DFT results

Formula  Space group  Functional  Remark  Formation energy per atom [eV atom⁻¹]
Ag2 Cd1 Se3 Sn1 Te1  Amm2, orthorhombic  HSE06  doubtful: it includes the strain energy of another functional's geometry  -0.37
In1 Mn1 Zr2  P4/mmm, tetragonal  LDA  doubtful: it includes the strain energy of another functional's geometry  -0.22